Relaxed structures from a DFT study of a Si dangling bond (backed by three Si) near the interface of HfSiO4 on Si(001)

They can include metastable forms and reference structures, such as a clean host or a free molecule. Learned potentials proposed many of the starting structures, and made any amorphous part.

A reaction's end (H4Hf19O88Si123, charge +1, net moment 1 μB), relaxed in HSE06:
234
Lattice="10.8885 0 0 0 10.8885 0 -1.2979 0.0441 32.6726" pbc="T T T"
O 1.193 3.938 0.1
O 3.599 6.821 0.107
O 9.249 1.43 0.166
Si 4.827 5.774 0.442
Si 0.248 5.231 0.467
Si 5.623 10.25 0.458
Si 8.107 2.504 0.635
Si 7.427 8.66 0.641
Si 10.35 0.348 0.705
Si 2.549 7.929 0.731
Si 2.274 2.888 0.762
Si 9.327 4.187 1.737
Si 6.482 1.242 1.767
Si 6.45 6.877 1.8
Si 3.844 4.154 1.909
Si 3.842 9.531 1.864
Si 9.184 9.576 1.896
Si 1.039 1.417 2.06
Si 1.102 6.733 2.068
Si 7.888 5.494 3.09
Si 5.191 2.688 3.151
Si 10.555 8.177 3.227
Si 2.467 10.887 3.236
Si 7.851 0.033 3.284
Si 10.575 2.853 3.295
Si 5.124 8.152 3.284
Si 2.505 5.432 3.387
Si 6.562 4.089 4.492
Si 3.807 1.389 4.574
Si 9.22 1.43 4.6
Si 9.189 6.82 4.564
Si 1.078 9.528 4.568
Si 6.498 9.535 4.617
Si 1.079 4.107 4.684
Si 3.821 6.83 4.695
Si 10.61 0.036 5.913
Si 5.217 5.429 5.938
Si 5.144 0.027 5.958
Si 2.443 2.712 5.979
Si 7.873 2.774 5.953
Si 10.573 5.494 5.959
Si 2.421 8.2 5.984
Si 7.861 8.172 5.962
Si 1.072 1.358 7.325
Si 6.515 1.395 7.292
Si 3.821 4.096 7.288
Si 9.236 4.118 7.324
Si 1.051 6.84 7.312
Si 6.528 6.801 7.335
Si 3.786 9.563 7.332
Si 9.249 9.555 7.27
Si 7.88 0.018 8.632
Si 2.442 5.468 8.631
Si 2.427 0.018 8.71
Si -0.288 2.74 8.676
Si 5.168 2.749 8.664
Si 7.888 5.459 8.714
Si -0.296 8.207 8.662
Si 5.15 8.179 8.682
Si 3.819 1.399 10.017
Si 9.212 1.371 10.009
Si 1.104 4.112 10.001
Si 3.77 6.819 10.026
Si 9.25 6.853 10.03
Si 1.062 9.527 10.045
Si 6.538 9.549 10.013
Si 6.507 4.093 10.052
Si 5.179 0.036 11.371
Si 7.847 2.698 11.409
Si 2.489 2.784 11.378
Si -0.253 5.487 11.354
Si 5.138 5.472 11.398
Si 2.419 8.167 11.423
Si 7.881 8.19 11.41
Si -0.323 10.894 11.369
Si 1.1 1.377 12.611
Si 9.244 4.119 12.636
Si 6.488 6.836 12.746
Si 3.831 9.556 12.701
Si 6.481 1.354 12.824
Si 3.829 4.123 12.809
Si 1.069 6.799 12.8
Si 9.224 9.555 12.78
Si -0.238 2.759 13.922
Si 2.44 0.045 13.997
Si 7.854 5.4 14.031
Si -0.324 8.167 14.141
Si 5.165 8.246 14.136
Si 5.153 2.748 14.226
Si 2.47 5.479 14.193
Si 7.834 10.857 14.192
Si 9.3 1.44 15.261
Si 1.059 4.038 15.392
Si 9.083 6.827 15.406
Si 1.147 9.551 15.365
Si 3.67 1.39 15.484
Si 3.855 6.876 15.536
Si 6.606 4.075 15.554
Si 6.519 9.491 15.67
Si -0.146 0.176 16.558
Si -0.496 5.308 16.572
Si 5.623 5.872 16.697
Si 8.362 2.957 16.788
Si 2.729 8.536 16.817
Si 4.891 10.795 16.82
Si 1.996 2.433 16.874
Si 7.325 7.539 16.887
O 9.366 4.197 17.199
O 0.893 1.252 17.275
O 3.839 9.651 17.483
H 9.98 10.328 17.593
O 0.307 6.19 17.656
O 5.347 0.812 18.107
O 8.22 2.046 18.092
H 5.239 5.502 18.08
O 2.056 8.223 18.263
O 2.332 2.955 18.358
O 7.641 7.536 18.486
Hf 0.585 7.173 19.306
O 3.153 0.653 19.621
Si 4.784 1.007 19.609
O -0.319 0.45 19.828
O 9.916 8.566 19.768
Hf 3.196 9.434 19.939
Hf 8.835 1.723 19.968
Hf 1.528 2.12 20.028
O 9.817 5.89 20.005
O 4.151 7.745 20.045
O 5.088 2.459 20.216
O -0.11 3.268 20.163
O 4.352 5.062 20.248
O 7.494 0.401 20.306
O 1.96 6.26 20.295
O 1.266 9.212 20.339
O 8.333 3.644 20.436
Hf 8.243 7.295 20.372
Si -0.231 9.846 20.506
O 5.195 10.549 20.479
Si 9.716 4.397 20.724
Si 3.527 6.389 20.714
Si 4.264 3.638 21.01
O 2.721 3.2 21.098
O 7.592 8.994 21.27
Si 6.619 10.369 21.45
O 7.058 6.236 21.662
O 1.391 0.959 21.892
O 9.327 1.658 22.104
O 3.167 9.776 22.063
O -0.619 9.914 22.063
O 9.952 4.742 22.296
O 3.627 6.617 22.287
O 9.296 7.369 22.338
O 4.92 3.888 22.5
O 5.736 9.25 22.61
Si 2.664 0.309 22.73
O 6.918 0.572 22.66
O 3.824 1.368 22.931
Si 8.023 1.671 23.128
Si 9.664 6.049 23.218
Hf 7.351 8.01 23.199
Hf -0.187 0.394 23.324
Hf 6.568 5.039 23.341
O 7.353 3.116 23.37
Hf 4.142 8.196 23.353
O 5.742 6.969 23.899
O 2.096 7.994 24.04
O 8.257 5.922 24.055
O 1.84 10.908 24.105
Hf 4.564 2.699 24.21
O 0.052 6.198 24.168
O 8.912 0.999 24.351
O 7.853 9.141 24.663
Si 1.342 6.824 24.889
O 5.664 1.324 25.026
O -0.24 10.03 24.958
O 5.627 4.389 25.165
O 2.433 5.668 25.226
O 3.965 9.224 25.186
O 3.006 3.127 25.338
Hf 1.736 9.438 25.735
Hf 8.857 10.323 25.809
Si 2.521 4.395 26.22
O 0.953 7.685 26.199
Si 5.906 1.11 26.585
Si 4.517 9.289 26.712
O 7.437 0.679 26.92
O 1.069 4.276 26.945
O -1.068 1.176 26.966
O 5.636 8.183 27.085
O 5.049 10.752 27.091
Hf 5.711 4.435 27.22
O 1.187 10.638 27.218
O 5.637 2.509 27.308
O 8.971 9.179 27.419
O 3.587 4.615 27.453
O 3.148 9.123 27.539
O 7.623 4.73 27.745
Si 0.198 0.78 27.832
O 1.12 2.017 28.408
Si 5.784 7.661 28.637
Hf 8.398 1.103 28.683
O 5.176 6.152 28.65
Hf 0.59 4.096 28.787
O 9.561 3.214 28.888
Si 8.462 8.899 28.916
Si 8.641 4.603 28.993
O 7.366 7.696 29.011
O 3.524 0.847 29.083
O -0.927 5.61 29.074
O -0.599 0.31 29.196
O 7.839 10.276 29.477
Si 2.296 1.697 29.589
O 5.253 3.822 29.557
O 4.885 8.567 29.604
Hf 3.673 5.044 29.708
O 1.61 5.716 29.651
Hf 3.336 9.784 29.684
O 7.171 2.083 29.793
O -1.099 8.511 29.833
O 2.397 3.309 29.897
O 1.599 8.785 29.937
O 7.723 4.555 30.336
Si 6.55 3.406 30.436
Hf 0.165 7.016 30.401
O 1.564 0.671 30.618
Hf 0.18 10.102 30.748
O 3.965 5.387 31.602
O 3.84 10.266 31.588
O -0.946 6.099 31.74
H 6.56 8.302 31.949
O 6.122 3.195 31.972
O 0.408 8.421 32.067
O -1.038 10.782 32.078
H 1.67 2.226 32.34

A reaction's end (H4Hf19O88Si123, charge +1, net moment 1 μB), relaxed in HSE06:
234
Lattice="10.8885 0 0 0 10.8885 0 -1.2979 0.0441 32.6726" pbc="T T T"
O 1.151 3.91 0.109
O 3.546 6.82 0.078
O 9.214 1.412 0.206
Si 4.778 5.772 0.42
Si 0.233 5.227 0.468
Si 5.586 10.274 0.459
Si 10.546 0.617 0.589
Si 8.077 2.528 0.653
Si 2.514 7.944 0.719
Si 7.322 8.63 0.696
Si 2.273 2.9 0.765
H 9.999 10.053 1.093
Si 9.308 4.199 1.75
Si 6.461 1.25 1.77
Si 6.395 6.828 1.819
Si 3.831 4.161 1.913
Si 3.817 9.526 1.859
Si 1.094 6.722 2.068
Si 9.005 9.359 2.106
Si 1.081 1.48 2.158
Si 7.858 5.476 3.115
Si 5.166 2.684 3.163
Si 7.824 0.081 3.318
Si 10.544 2.885 3.333
Si 10.564 8.093 3.321
Si 5.1 8.158 3.29
Si 2.459 10.853 3.266
Si 2.495 5.433 3.4
Si 6.536 4.076 4.52
Si 3.79 1.381 4.596
Si 9.222 1.441 4.644
Si 9.152 6.771 4.628
Si 1.059 9.52 4.612
Si 6.483 9.527 4.633
Si 1.073 4.116 4.714
Si 3.806 6.83 4.716
Si 10.596 0.032 5.949
Si 5.131 0.02 5.975
Si 2.428 2.707 5.998
Si 7.854 2.771 5.982
Si 5.199 5.429 5.957
Si 10.56 5.471 6.008
Si 2.408 8.19 6.014
Si 7.842 8.167 5.989
Si 6.499 1.388 7.318
Si 3.806 4.093 7.311
Si 1.035 6.836 7.346
Si 9.232 9.549 7.3
Si 1.062 1.356 7.356
Si 9.22 4.101 7.367
Si 6.509 6.796 7.365
Si 3.775 9.557 7.359
Si 2.419 0.015 8.729
Si 7.865 0.013 8.653
Si -0.301 2.73 8.705
Si 5.155 2.747 8.678
Si 2.427 5.462 8.651
Si 7.874 5.457 8.735
Si -0.31 8.205 8.684
Si 5.135 8.174 8.704
Si 3.81 1.399 10.039
Si 9.198 1.363 10.037
Si 1.091 4.108 10.028
Si 3.754 6.812 10.05
Si 6.526 9.544 10.04
Si 6.493 4.089 10.074
Si 9.238 6.85 10.056
Si 1.049 9.526 10.068
Si 5.171 0.035 11.382
Si 7.834 2.697 11.42
Si 2.481 2.78 11.388
Si -0.265 5.485 11.369
Si 5.126 5.469 11.408
Si 2.406 8.163 11.432
Si 7.872 8.188 11.424
Si -0.332 10.891 11.382
Si 1.09 1.378 12.627
Si 9.233 4.114 12.655
Si 3.819 9.555 12.712
Si 6.473 1.352 12.843
Si 3.818 4.121 12.826
Si 1.056 6.8 12.82
Si 6.481 6.829 12.761
Si 9.217 9.555 12.8
Si -0.244 2.758 13.918
Si 2.433 0.041 13.992
Si 7.841 5.399 14.032
Si 5.159 8.246 14.13
Si 5.143 2.747 14.232
Si 2.458 5.476 14.196
Si -0.333 8.169 14.153
Si 7.832 10.86 14.202
Si 9.299 1.449 15.276
Si 1.043 4.038 15.403
Si 9.075 6.822 15.416
Si 1.142 9.56 15.378
Si 3.659 1.382 15.49
Si 3.85 6.875 15.533
Si 6.596 4.076 15.563
Si 6.508 9.49 15.675
Si -0.141 0.19 16.571
Si -0.508 5.306 16.566
Si 5.618 5.879 16.694
Si 8.35 2.969 16.781
Si 2.73 8.532 16.804
Si 4.886 10.792 16.812
Si 1.998 2.439 16.861
Si 7.316 7.544 16.874
O 9.352 4.205 17.217
O 0.893 1.264 17.316
O 3.834 9.648 17.503
H 9.978 10.336 17.597
O 0.304 6.185 17.656
O 5.346 0.815 18.098
O 8.201 2.055 18.09
H 5.234 5.517 18.079
O 2.349 2.971 18.345
O 2.067 8.212 18.262
O 7.634 7.54 18.481
Hf 0.584 7.168 19.293
O 3.153 0.654 19.615
Si 4.783 1.007 19.597
O -0.323 0.457 19.821
O 9.916 8.566 19.758
Hf 8.832 1.733 19.945
Hf 3.193 9.426 19.878
Hf 1.523 2.116 19.98
O 9.813 5.892 20.002
O -0.118 3.266 20.146
O 4.15 7.743 20.057
O 5.089 2.457 20.211
O 4.343 5.061 20.239
O 7.502 0.402 20.299
O 1.952 6.26 20.3
Hf 8.247 7.302 20.347
O 1.269 9.225 20.317
O 8.328 3.647 20.444
Si -0.229 9.85 20.488
O 5.199 10.548 20.465
Si 9.716 4.397 20.716
Si 3.519 6.385 20.711
Si 4.25 3.634 20.991
O 2.712 3.187 21.078
O 7.591 8.993 21.259
Si 6.62 10.371 21.43
O 7.058 6.24 21.652
O 1.387 0.962 21.875
O 3.169 9.771 22.042
O -0.618 9.914 22.048
O 9.328 1.664 22.1
O 9.961 4.743 22.288
O 3.625 6.603 22.288
O 9.294 7.37 22.339
O 4.91 3.889 22.484
O 6.915 0.568 22.649
O 5.737 9.25 22.602
Si 2.663 0.302 22.698
O 3.825 1.359 22.926
Si 8.016 1.671 23.113
Si 9.664 6.046 23.21
Hf 7.348 8.009 23.18
Hf -0.187 0.406 23.29
Hf 6.567 5.048 23.304
Hf 4.135 8.199 23.321
O 7.331 3.109 23.359
O 5.741 6.967 23.882
O 8.255 5.907 24.044
O 2.08 7.997 24.011
O 1.842 10.903 24.079
Hf 4.582 2.692 24.178
O 0.047 6.19 24.172
O 8.905 0.997 24.34
O 7.85 9.128 24.661
Si 1.344 6.823 24.871
O -0.235 10.034 24.94
O 5.69 1.335 25.016
O 5.64 4.394 25.159
O 2.449 5.679 25.209
O 3.952 9.198 25.189
O 3.035 3.135 25.327
Hf 1.728 9.442 25.687
Hf 8.858 10.324 25.776
Si 2.549 4.406 26.199
O 0.969 7.688 26.186
Si 5.923 1.114 26.572
Si 4.524 9.283 26.705
O 7.452 0.677 26.919
O -1.048 1.196 26.938
O 1.097 4.289 26.933
O 5.651 8.187 27.092
O 5.064 10.75 27.059
Hf 5.734 4.436 27.185
O 1.224 10.648 27.186
O 5.666 2.512 27.307
O 3.613 4.628 27.441
O 8.99 9.195 27.405
O 3.181 9.123 27.573
O 7.644 4.733 27.743
Si 0.227 0.79 27.783
O 1.157 2.021 28.369
Si 5.808 7.67 28.642
Hf 8.429 1.106 28.66
O 5.199 6.161 28.662
Hf 0.616 4.095 28.766
O 9.585 3.217 28.878
Si 8.489 8.906 28.898
Si 8.66 4.603 28.987
O 7.394 7.705 29.008
O 3.587 0.857 29.053
O -0.908 5.612 29.079
O -0.56 0.308 29.15
Si 2.344 1.698 29.535
O 7.888 10.283 29.487
O 5.268 3.817 29.566
O 1.624 5.711 29.648
O 4.932 8.581 29.63
Hf 3.7 5.046 29.684
Hf 3.373 9.791 29.658
O 7.208 2.078 29.797
O -1.061 8.509 29.807
O 2.422 3.305 29.872
O 1.64 8.763 29.95
O 7.746 4.551 30.336
Si 6.572 3.4 30.426
Hf 0.18 7.001 30.396
O 1.623 0.644 30.549
Hf 0.231 10.093 30.676
O 3.948 5.392 31.594
O 3.853 10.29 31.584
O -0.93 6.099 31.748
O -0.924 0.107 31.977
O 6.137 3.194 31.966
O 0.365 8.469 32.071
H 1.62 2.189 32.344
